DFT results

At the hybrid DFT (HSE06) level, BeCdGeO4 (space group I-4) shows an electron effective mass of 0.35 m_e.
According to PBEsol+D3(BJ), C2H6Hg (space group P21/c) (external pressure of 1 GPa) has an electron effective mass of 0.84 m_e.
At the DFT-PBEsol level, Bi2AlS4Cl (space group C2/m) (external pressure of 1.5 GPa) (remark: doubtful: it relaxed to a cell whose proportions differ from the given one's by over 8%) shows an electron effective mass of 0.27 m_e.
According to GLLB-SC, MgCd6ZnS8 (space group P-42m) (external pressure of 1 GPa) has an electron effective mass of 0.20 m_e.
At the hybrid DFT (HSE06) level, AgCdAlTe3 (space group Cm) (+0.8% biaxial strain in the (001) plane) shows an electron effective mass of 0.13 m_e.
According to revTPSS, CuGa2PS2 (space group I-4m2) (+1.5% uniaxial strain along [001]) has an electron effective mass of 0.14 m_e.
According to rev-vdW-DF2, carbon dioxide phase I (under uniaxial strain of +3% in the [110] direction) has an electron effective mass of 0.72 m_e.
According to HLE17, Be3HgTe4 (space group P-43m) has an electron effective mass of 0.18 m_e.